{"formula": "an O vacancy holding one H in amorphous In-W-Zn oxide (In:W:Zn = 3:1:2)", "xc": "HISS", "remark": "a learned potential made the glass; not checked against measurements", "site-to-site standard deviation of the H incorporation energy into the vacancy from H2 gas, per H, q = 0 (empty) and q = +1 (filled), E_F at the CBM [eV]": 0.30, "site-to-site standard deviation of the H incorporation energy into the vacancy from H2 gas, per H, q = +2 (empty) and q = +1 (filled), E_F at the CBM [eV]": 0.63}
{"formula": "Si(111) surface with each outermost Si atom capped by one H atom", "case": "surface Si atom (bonded to 3 Si, and to O of the adsorbate; level with the adsorbate-free surface's top heavy atom) beside reacted CF3COOH (turned into C2H2F3O2 (with H from the slab, on Si)), areal coverage of 0.87 per square nanometer", "xc": "PBEsol ΔSCF on r²SCAN+rVV10 geometries", "remark": "other products may be lower", "Si 2p3/2 binding energy (referenced to the vacuum level of the adsorbate-free surface, calibrated to one measured line) [eV]": 104.91, "Si 2p3/2 relative binding energy (substrate line set to zero) [eV]": 0.79}
{"formula": "gas-phase reaction [Sr(OEt)2]2 → 2 Sr(OEt)2", "xc": "a collision-limit estimate on CCSD(T)//PBE0-D3(BJ)", "remark": "not checked against measurements", "log10 of the upper-bound first-order rate constant (s⁻¹) in the high-pressure limit at 200 °C": -9.3, "log10 of the upper-bound first-order rate constant (s⁻¹) in the high-pressure limit at 300 °C": -4.2, "log10 of the upper-bound first-order rate constant (s⁻¹) in the high-pressure limit at 400 °C": -0.6}
{"formula": "otherwise uncovered (10-10) surface of AlN", "case": "reaction Mg(C5H5)2(g) + NH2* → NH(MgC5H5)* + C5H6(g) (exchange with a surface group; the two bonds swap partners) at a surface Al atom, adjacent N-H group, surface supercell of 1.23 nm²", "xc": "r²SCAN+rVV10", "remark": "not checked against measurements", "reaction energy ΔE, separated reactants → separated products [eV]": 0.79, "reaction energy ΔE, separated reactants → adsorbed products (before desorption) [eV]": -0.50, "energy required to desorb the gaseous product [eV]": 1.29}
{"formula": "cubic diamond (carbon)", "case": "substitutional S, total spin moment of 1 μB in the +1 charge state and 0 μB in the 0 charge state", "xc": "DD-r²SCAN", "remark": "other motions may carry the capture; the carrier changes its orbital on the way; such barriers missed their lab check, and real ones can be far lower", "Marcus barrier for electron capture in charge state +1 [eV]": 0.48}
{"formula": "hexagonal tantalum nitride (TaN)", "sg": "P-6m2, #187", "case": "Ge on the N site, Δμ_i ≤ 0 and vacancy E_f ≥ 0 as the only bounds on the rich limits, no limits from other compounds", "xc": "PBEsol on r²SCAN geometries", "remark": "not checked against measurements; may not be converged with the cell's size", "defect formation energy of dissolved Ge, Ta-rich chemical potentials, bulk Ge reference [eV]": 4.24, "defect formation energy of dissolved Ge, N-rich chemical potentials, bulk Ge reference [eV]": 6.91}
{"formula": "N vacancy plus O close to the interface between Si3N4 and a polar face of GaN", "case": "N-face (000-1) GaN/a-Si3N4 interface 2, 1.4 Å into the Si3N4", "xc": "HSE", "remark": "one site in one model", "net spin polarization N↑ − N↓ in charge state -1 [Bohr magnetons]": 0.00, "d_min of the O atom (bond to Si, q = -1) [Å]": 1.601, "IAO charge on the oxygen atom (q = -1) [e]": -0.92}
{"formula": "hydroxylated α-Al2O3(0001), with 15.3 bridging OH per nm²", "case": "band of the O-H stretch of hydrogen-bonded OH bonded to two Al (one mode per cell) at the reacting site after the step O-SiMe3* + Al2Me6 → O-Al2Me5* + SiMe4 (earlier: SiMe3(NMe2) binds at O-H and loses NMe2 as HNMe2), 1.4 nm² cell", "xc": "GGA-PBEsol", "remark": "such values missed their lab check in r2SCAN+rVV10; the product may have lower forms", "harmonic normal-mode frequency [cm⁻¹]": 3410}
{"formula": "C-type yttrium oxide", "case": "defect pair of Ca on the Y site and a vacancy on the O sublattice, charge +1, on the Y site with 6 O at 2.28 Å, atom: Ca with 5 O at 2.22 to 2.34 Å, part of the defect", "xc": "r²SCAN", "ground-state Bader charge of Ca [e]": 1.54}
{"formula": "gaseous Cu2(C6H6F9O3P)4(O2CCF3)2 in the saturated vapor over solid Cu2(C6H6F9O3P)4(O2CCF3)2 (C6H6F9O3P has SMILES FC(F)(F)COP(OCC(F)(F)F)OCC(F)(F)F)", "case": "molecular solid with P21/c symmetry, 2-formula-unit primitive cell, idealized ordered version of a disordered crystal", "xc": "PBE0-D4//rev-vdW-DF2", "remark": "the same calculation in rev-vdW-DF2 missed its lab check on differences between like compounds; melting and decomposition are ignored; this method overstates metal-organics' vapor pressures, on average over tenfold; a very soft mode may overstate the entropy and pressure", "gas-phase mole fraction at the 1 Torr saturation temperature": 0.79}
{"formula": "hexagonal La2O3(0001) hydroxylated to 10.0 OH groups/nm²", "case": "F atom (bonded to La of the surface; accepting 3 H bonds from O) of reacted HF (split into F (on La) and H (on O)), areal coverage of 0.83 per square nanometer", "xc": "r²SCAN ΔSCF on r²SCAN+rVV10 geometries", "remark": "not checked against measurements; one of several forms of this termination; the surface is metastable, as it has a lower form; other products may be lower", "initial-state contribution to the F 1s core-level shift relative to F bonded to H in gas-phase HF [eV]": -3.50}
{"formula": "monoclinic zirconia", "sg": "P21/c, #14", "case": "defect pair of Hf on the Zr site and Ta on the Zr site, charge 0, spin 1/2, about C1 symmetry, nucleus: Hf with 7 O at 2.05 to 2.26 Å, part of the defect, 3.45 Å from the atom with the most spin", "xc": "DD-PBE0 on HSE06 geometries", "remark": "hardly checked against measurements for such a metal; the isotropic part lacks core polarization", "isotropic component of the ¹⁷⁷Hf hyperfine tensor [MHz]": 0.96, "dipolar ¹⁷⁷Hf hyperfine coupling constant T (A∥ = a_iso + 2T) [MHz]": -0.09}
{"formula": "hexagonal ruthenium (Ru)", "sg": "P63/mmc, #194", "case": "defect pair of interstitial N and a single vacancy", "xc": "RPBE + defect scattering theory", "isotropic average of the dilute-limit defect resistivity per at.% [μΩ cm per at.%]": 9.75}
{"formula": "a-InZnO (In:Zn = 5:1)", "case": "In atom (bonded to 5 O; 3.26 Å from the defect) at interstitial H (charge -1; as H on metal; nearest metals In at 1.7 Å, In at 2.5 Å, In at 3.1 Å, In at 3.3 Å and In at 3.4 Å)", "xc": "LAK on r²SCAN geometries", "remark": "such values missed their lab check, which had only other elements; a learned potential made the glass; usually not the lowest form at this charge; includes a lasting rearrangement of the glass", "¹¹⁵In quadrupolar coupling constant C_Q [MHz]": -203}
{"formula": "HfZrO4", "sg": "Pc", "case": "Ag on Hf's site, polar orthorhombic phase, Hf and Zr in alternate (001) planes, charge +1, spin 1, about C1 symmetry, nucleus: Zr with 7 O at 2.02 to 2.26 Å, 4.37 Å from the atom with the most spin", "xc": "DD-PBE0 on HSE06 geometries", "remark": "hardly checked against measurements for such a metal; a lower, rearranged state exists; the isotropic part is numerically unsure by about 3 MHz; the isotropic part lacks core polarization", "⁹¹Zr isotropic hyperfine coupling constant [MHz]": 6.37}
{"formula": "MgZnO2", "sg": "Pmc21", "case": "Sb on Mg's site, an ordered alloy", "xc": "r²SCAN", "Bader charge on Sb for defect charge state q = +3 [e]": 2.86, "Bader charge on Sb for defect charge state q = +1 [e]": 1.87}
{"formula": "antiparallel bilayer of H-WTe2 on ZrS2 in AbC CbC stacking", "case": "stacking written from the bottom layer up, anion sites capitalized, lattice mismatch fully accommodated by strain", "xc": "rev-vdW-DF2", "remark": "not checked against measurements; rough, as the gap is nearly or fully closed; sensitive to the choice of valence shells", "energy relative to AbC AcA stacking [meV per unit cell]": 91.09, "spacing of the atomic planes bounding the van der Waals gap [Å]": 3.712}
{"formula": "polar orthorhombic (Pca21) HfO2 with Y on 6.25% of the cation sites and compensating vacancies on 1.56% of the O sites", "case": "clamped to the polar phase's (001) plane at -2% biaxial strain, in its own lowest orientation, one quasi-random Hf30Y2O63 cell", "xc": "LDA", "remark": "not checked against measurements", "ΔE vs. polar Pca21 film [meV per formula unit]": -25.2}
{"formula": "gas-phase dissociative ionization e⁻ + GeH3(SMe) → GeH3 + SMe⁺ (rearranged) + 2 e⁻", "xc": "CCSD(T)//ωB97X-D3(BJ)", "remark": "not checked against measurements", "thermochemical threshold at 0 K [eV]": 11.03}
{"formula": "subsurface interstitial B under the Al/Ru-terminated RuAl(110) surface", "case": "1.3 B atoms/nm², most stable site 2.15 to 4.3 Å deep", "xc": "rev-vdW-DF2", "largest atomic displacement in the host lattice [Å]": 0.62, "energy penalty for host lattice deformation [eV]": 1.55}
{"formula": "hydrogen-terminated Si(001)-2×1 surface, in-plane strain −1.5% (positive = tensile)", "case": "neutral Te atom on Si's site, 2.29 nm² surface cell", "xc": "r²SCAN+rVV10", "average Te–host bond length in the topmost atomic layer [Å]": 2.69, "mean Te–host bond length d_avg at a site in the second atomic layer [Å]": 2.69, "mean Te–host bond distance at a third-layer site between the dimer rows [Å]": 2.68, "average Te bond length to host neighbours, layer 4 (between dimer rows) [Å]": 2.69, "mean Te–host bond length in the fourth atomic layer (under a dimer row) [Å]": 2.62, "mean bond length ⟨d(Te–host)⟩ for Te at a site in the 6th atomic layer [Å]": 2.65}
{"formula": "O vacancy with added N near the amorphous HfO2/amorphous InGa3Zn2O8 interface", "case": "d_int = 0.2 Å (in a-HfO2, from interface #1)", "xc": "HSE", "remark": "one site in one model; the glass itself may hold the carrier; includes a wider rearrangement of the stack; this method missed its lab check", "thermodynamic charge-state transition energy (+5/+4) measured from the valence band top of amorphous InGa3Zn2O8 [eV]": 1.96, "thermodynamic charge-state transition energy (+4/+3) measured from the valence band top of amorphous InGa3Zn2O8 [eV]": 2.47}
{"formula": "3C-SiC", "sg": "F-43m", "case": "Ru on Si's site, 3C polytype, charge +1, spin 1/2, about D2d symmetry, nucleus: Ru with 4 C at 1.96 Å, part of the defect and with the most spin", "xc": "r²SCAN on HSE06 geometries", "remark": "transition-metal guests' couplings missed their lab check; the orbital term is left out, and may be large", "A_iso(¹⁰¹Ru) [MHz]": 40.5, "axial component b of the ¹⁰¹Ru hyperfine tensor (A∥ = A_iso + 2b) [MHz]": -24.9}
{"formula": "Co at the Sc site in the (111)-oriented Al3Sc/TiN coincidence-lattice interface with N-terminated TiN", "case": "minimum-energy site, areal solute density 1/0.87 nm⁻², commensurate 1:4 surface cells, θ = 0°, ε(TiN) = -3.4%, -3.4%", "xc": "r²SCAN", "remark": "an idealized interface, with no sites tried inside the TiN", "d_min(Co-Al) at the Co solute [Å]": 2.24, "d_min(Co-N) at the Co solute [Å]": 2.84, "QTAIM charge of the Co solute [e]": -3.91, "μ_Hirshfeld(Co solute) [Bohr magnetons]": 0.00, "Voronoi cell volume of the Co solute [Å^3]": 12.0}